Calculated properties

PtTa5 (space group Cmmm), (010) surface plane, 20.2 Å film by BEEF-vdW → work function 4.83 eV
Cl6IrK2Na (space group I4/m), sulfur incorporated on the chlorine sublattice (SCl) (2-fold site), 1 in 18 by ωB97X → net spin moment of the cell 1 μB, largest spin moment on one atom 0.452 μB
chalcopyrite copper aluminum ditelluride, niobium incorporated on the copper sublattice (NbCu), 1 in 8 by DD-RSH-CAM (remark: doubtful) → calculated widest gap near the Fermi level 0.827 eV, calculated gap between filled and empty levels 0.827 eV [lab value: undoped CuAlTe2 (chalcopyrite, I-42d): band gap 2.06 eV (300 K)]
MnNi8Pt3 (space group P2/m), neutral platinum vacancy defect (VPt) (next to 12 Ni), 24-atom cell by DFT-r2SCAN → mean outward shift of the defect site's first shell of neighbours -0.053 Å, largest shift of a host atom 0.070 Å
ordered Ga0.75Al0.25As0.125Sb0.875 (space group P3m1), neutral gallium vacancy defect (VGa) (site 5 of 6), 48-atom cell by HSE12s (remark: doubtful: a hybrid seldom loses a moment, so this one has probably kept a false state from its start) → calculated gap between filled and empty levels 0.000 eV, net spin moment of the cell 0.000 μB, largest spin moment on one atom 0.328 μB
ordered InP0.75As0.125Sb0.125 (space group Amm2) by optB86b-vdW → calculated gap between filled and empty levels 0.043 eV
Ni2CuSn4 (space group R-3m), (10-11) surface, 3.6 Å film by DFT-PBEsol → calculated band gap 0.00 eV
ordered Mg0.5Cd1.5SnO3 (space group Pm), neutral tin vacancy defect (VSn) (site 1 of 2), 24-atom cell, from the pure elements by DFT-r2SCAN (remark: doubtful: it includes the strain energy of another functional's geometry) → formation energy 3.47 eV
iron antimonate (FeSbO4) (space group Cmmm) by DFT-PBEsol (remark: doubtful: it relaxed to a cell whose proportions differ from the given one's by over 8%) → longitudinal speed of sound in a polycrystal 6.962 km/s, transverse speed of sound in a polycrystal 3.762 km/s, elastic Debye temperature 559.6 K
Hf4ZnInC2 (space group P-6m2), (11-20) surface, 6.5 Å film by DFT-r2SCAN → surface energy 2.14 J/m²
Mg5Ni (space group P-62m), neutral magnesium antisite on the nickel site (MgNi), 36-atom cell by DFT-PBEsol → density of states within about 0.4 eV of the Fermi level 0.403 states/eV per atom
Al7As5P2 (space group Imm2), antimony incorporated on the arsenic sublattice (SbAs) (site 3 of 3), 1 in 10 by DFT-HSE06 → substitution energy 0.95 eV
wolframite-type scandium niobate (space group P2/c), (010) surface plane, 5.7 Å film by r2SCAN+D3(BJ)-ATM (remark: doubtful: the cells may differ in a second way, such as a distortion that only some of them made, so their differences needn't come from the stated change) → surface energy 1.05 J/m²
Hf4Zr3C7 (space group R-3m), neutral Zr-on-Hf antisite (site 1 of 2), 42-atom cell, from the pure elements by MS-B86bl (remark: doubtful: it includes the strain energy of another functional's geometry) → formation energy 0.14 eV
LaCu4Al8 (space group Immm), neutral Al interstitial, 26-atom cell by DFT-r2SCAN → density of states within about 0.4 eV of the Fermi level 0.336 states/eV per atom
Ba2In4IrPd (space group Amm2) by DFT-PBEsol → lowest optical phonon at the zone centre (negative if imaginary) 65.27 cm⁻¹